First-principles data

clean Ta(110), surface Ta atom (bonded to H and 10 Ta, and to C and Cl of the adsorbate; 0.1 Å above the adsorbate-free surface's top heavy atom) beside reacted AlMe2Cl (split into C2H5Al (on Ta), H (on Ta) and Cl (on Ta)), 0.81 nm⁻² coverage | r²SCAN+rVV10 (remark: other products may be lower) | bond length d(Ta-H): 2.06 Å | min. Ta-Ta bond distance: 2.82 Å | maximum bond distance r_max(Ta–Ta): 3.45 Å | interatomic distance of the Ta-C bond (substrate to adsorbate): 2.41 Å | interatomic distance of the Ta-Cl bond (substrate to adsorbate): 2.59 Å